DFT results

When AgTa₂₈Te₄Se₄ (space group #111) is calculated with r2SCAN+rVV10, the net magnetic moment μ is 0.0 μB per atom.